DFT results

When the gas-phase dissociative ionization e⁻ + Ge(hmds) → Ge⁺ + hmds + 2 e⁻ (hmds: bis(trimethylsilyl)amido) is calculated with B2GP-PLYP-D3(BJ)//ωB97X-D3(BJ) (remark: not checked against measurements), the thermochemical threshold energy at 0 K is 11.66 eV.